## Ti3V2N4 (space group C2/m), (001) surface, 12.4 Å film
hybrid DFT (HSE06) results
calculated band gap: 0.00 eV

## PdIrHf2 (space group C2/m, No. 12)
hybrid DFT (HSE06) results
remark: doubtful: it includes the strain energy of another functional's geometry
formation energy: -0.97 eV/atom

## InCa5 (space group P4/mmm, No. 123), Pb_In center, on 1 of 4 sublattice sites
DFT (r2SCAN) results
remark: doubtful
substitution energy: -0.29 eV

## NbGaBa2O6 (space group P4/mmm, No. 123), V_O (q = 0) center (next to 2 Ga), 30-atom simulation cell, with respect to the elemental phases
DFT-PBEsol results
formation energy: 4.27 eV

## ReTl2Br6 (space group C2/m, No. 12)
r2SCAN+rVV10 results
remark: not the ground state
calculated widest gap near the Fermi level: 1.193 eV
calculated gap between filled and empty levels: 1.193 eV

## (110)-oriented NbTiSi4 surface (space group F222, No. 22), 6.2 Å thick film
DFT-PBEsol results
work function: 4.23 eV

## Ni7IrGeSi7 (space group Pm, No. 6), Au_Ni center (site 7 of 7), on 1 of 14 sublattice sites
DFT-PBEsol results
density of states within about 0.4 eV of the Fermi level: 0.281 states/eV per atom

## AlGaPd2Mg4 (space group P-6m2, No. 187)
BEEF-vdW results
density of states within about 0.2 eV of the Fermi level: 0.317 states/eV per atom

## SnAg2PdMg4 (space group R-3m, No. 166), Sn_Mg (q = 0) center (14-fold site), simulation box of 32 atoms
DFT (r2SCAN) results
density of states within about 0.4 eV of the Fermi level: 0.271 states/eV per atom

## TaPt4 (space group I4/m), (101) surface, 13.3 Å film
r2SCAN+SOC results
density of states within about 0.2 eV of the Fermi level: 0.754 states/eV per atom

## (001)-oriented ZnMgSr surface (space group P4/nmm, No. 129), 8.0 Å thick film
HSE03 results
work function: 2.32 eV

## Ta2W3Mo4 (space group P-3m1)
DFT-PBEsol results
density of states within about 0.4 eV of the Fermi level: 0.424 states/eV per atom